Simulation summary

Formula & Symmetry & Case & Method & Remark & Surface energy σ [J/m²] \\
\hline
orthorhombic Cd2HgTe2Se & Cmc21, no. 36 & (110) surface plane & r²SCAN+rVV10 & - & 0.3 \\
triclinic Ga15MoGe4Sb8Te4 & P1, no. 1 & (100) surface plane & r²SCAN+rVV10 & may be polar & 0.7 \\
tetragonal CrBa24Si7O40 & I-4m2, no. 119 & (101) surface plane & r²SCAN & - & 1.0 \\
orthorhombic Bi3Ni & Pnma, no. 62 & (101) surface plane, without spin polarization & r²SCAN+rVV10 & - & 0.3 \\
triclinic FeLiSi3O8 & P-1, no. 2 & (100) surface plane & r²SCAN+U & perhaps lowered by a distortion & 1.1 \\
cubic Al16Pd7Zr6 & Fm-3m, no. 225 & (211) surface plane & GGA-PBEsol & - & 1.9 \\
hexagonal Au3CaLi2 & P63/mmc, no. 194 & (10-11) surface plane, alternative slab cut & r²SCAN & - & 0.8 \\
Zn16Si16Sb31N & C2 & (210) surface & r²SCAN & - & 0.6 \\
Hf2Ir & Pnma & (010) surface & r²SCAN & - & 2.1 \\
orthorhombic InY6Si2 & Immm, no. 71 & (010) surface plane & r²SCAN & - & 1.2 \\
Zr2O & P312 & (2-1-12) surface & r²SCAN+rVV10 & - & 2.1 \\
rhombohedral MoW6 & R-3, no. 148 & (10-10) surface plane & r²SCAN & - & 3.6 \\